Computed values

When KNaB2H8 (R-3m, No. 166) is calculated with DFT (r2SCAN), the avg. Bader charge (K) is 0.86 e, the avg. Bader charge (Na) is 0.90 e, the avg. Bader charge (B) is 1.80 e and the avg. Bader charge (H) is -0.67 e.
When Rh2CoScB (P4/mmm, No. 123) is calculated with DFT (r2SCAN), the avg. Bader charge (Sc) is 1.67 e, the avg. Bader charge (Co) is -0.06 e, the avg. Bader charge (Rh) is -0.72 e and the avg. Bader charge (B) is -0.18 e.
We ran DFT (r2SCAN) on Sn5Pt (I4/mcm, No. 140) and found that its avg. Bader charge (Pt) is -1.25 e and its avg. Bader charge (Sn) is 0.25 e.
When W18O49 (P2/m, No. 10) is calculated with r2SCAN+U, the avg. Bader charge (W) is 3.08 e and the avg. Bader charge (O) is -1.13 e.
We ran r2SCAN+rVV10 on Al2GaRbCl8 (R-3, No. 148) and found that its avg. Bader charge (Rb) is 0.89 e, its avg. Bader charge (Ga) is 0.80 e, its avg. Bader charge (Al) is 2.46 e and its avg. Bader charge (Cl) is -0.83 e.
We ran DFT (r2SCAN) on Ni7Ti3 (P-1, No. 2) and found that its avg. Bader charge (Ti) is 1.44 e and its avg. Bader charge (Ni) is -0.62 e.
We ran DFT (r2SCAN) on MgHfZnSn (Pmmm) and found that its avg. Bader charge (Mg) is 1.52 e, its avg. Bader charge (Hf) is 0.80 e, its avg. Bader charge (Zn) is -0.87 e and its avg. Bader charge (Sn) is -1.44 e.
We ran DFT (r2SCAN) on RbTlHg2F8 (P2/m) and found that its avg. Bader charge (Rb) is 0.91 e, its avg. Bader charge (Tl) is 1.93 e, its avg. Bader charge (Hg) is 1.33 e and its avg. Bader charge (F) is -0.69 e.
When SnGa4In3 (Pmmn, No. 59) is calculated with DFT (r2SCAN), the avg. Bader charge (In) is 0.14 e, the avg. Bader charge (Ga) is -0.14 e and the avg. Bader charge (Sn) is 0.13 e.
We ran r2SCAN+rVV10 on C17H11NO (Pc) and found that its avg. Bader charge (C) is 0.10 e, its avg. Bader charge (H) is 0.06 e, its avg. Bader charge (O) is -1.15 e and its avg. Bader charge (N) is -1.29 e.
We ran DFT (r2SCAN) on Cs2Li2B2P4O15 (P-1) and found that its avg. Bader charge (Cs) is 0.92 e, its avg. Bader charge (Li) is 0.91 e, its avg. Bader charge (B) is 2.46 e, its avg. Bader charge (P) is 3.87 e and its avg. Bader charge (O) is -1.61 e.
We ran r2SCAN+rVV10 on Sn4SrSe6 (P1, No. 1) and found that its avg. Bader charge (Sr) is 1.52 e, its avg. Bader charge (Sn) is 0.96 e and its avg. Bader charge (Se) is -0.89 e.
When C5H12N2O (C2/c) is calculated with r2SCAN+rVV10, the avg. Bader charge (C) is 0.65 e, the avg. Bader charge (H) is 0.04 e, the avg. Bader charge (O) is -1.27 e and the avg. Bader charge (N) is -1.25 e.
When Ga2Mg4Ca (Cmmm, No. 65) is calculated with DFT (r2SCAN), the avg. Bader charge (Ca) is 1.39 e, the avg. Bader charge (Mg) is 0.84 e and the avg. Bader charge (Ga) is -2.38 e.
When C13H14AgF3N2O5S (P-1) is calculated with r2SCAN+rVV10, the avg. Bader charge (F) is -0.68 e.
When Al2TbSi2 (P-3m1, No. 164) is calculated with DFT (r2SCAN), the avg. Bader charge (Tb) is 1.51 e, the avg. Bader charge (Al) is 1.82 e and the avg. Bader charge (Si) is -2.57 e.
When La6MnSn2S14 (P3) is calculated with DFT (r2SCAN), the avg. Bader charge (La) is 1.96 e, the avg. Bader charge (Mn) is 1.23 e, the avg. Bader charge (Sn) is 1.60 e and the avg. Bader charge (S) is -1.15 e.
We ran r2SCAN+U on FeRaO3 (R3m, No. 160) and found that its avg. Bader charge (Ra) is 1.65 e, its avg. Bader charge (Fe) is 1.90 e and its avg. Bader charge (O) is -1.18 e.
We ran DFT (r2SCAN) on CaRhSn2 (Cmcm) and found that its avg. Bader charge (Ca) is 1.37 e, its avg. Bader charge (Rh) is -1.17 e and its avg. Bader charge (Sn) is -0.10 e.
We ran r2SCAN+U+rVV10 on CoSeO4·5H2O (P-1, No. 2) and found that its avg. Bader charge (Co) is 1.51 e, its avg. Bader charge (H) is 0.64 e, its avg. Bader charge (Se) is 2.97 e and its avg. Bader charge (O) is -1.21 e.
When NiLuGe2 (Immm, No. 71) is calculated with DFT (r2SCAN), the avg. Bader charge (Lu) is 1.65 e, the avg. Bader charge (Ni) is -0.60 e and the avg. Bader charge (Ge) is -0.53 e.
When Ca3Pd4Ge4 (I-43m) is calculated with DFT (r2SCAN), the avg. Bader charge (Ca) is 1.41 e, the avg. Bader charge (Pd) is -0.80 e and the avg. Bader charge (Ge) is -0.26 e.
When SnMn2 (P63/mmc, No. 194) is calculated with DFT (r2SCAN), the avg. Bader charge (Mn) is 0.37 e and the avg. Bader charge (Sn) is -0.74 e.
We ran DFT (r2SCAN) on PdIr2V (Amm2, No. 38) and found that its avg. Bader charge (V) is 1.37 e, its avg. Bader charge (Ir) is -0.54 e and its avg. Bader charge (Pd) is -0.30 e.